Within ωB97M-V/C-PCM//B3LYP-D4, the aqueous cleavage of the Si-O bond of Si(OSiH3)F2-OSiH3 (a cluster model of SiO2) by HF2⁻ (6 further explicit waters, etchant at 1 mol/L, associative path) (remark: this method missed its lab check; in ωB97M-V/SMD it lies below a neighboring minimum, so is no barrier from that side) is found to have a Gibbs energy of the third transition state relative to the separated reactants (H transfer, 25 °C) of 1.6 kJ/mol.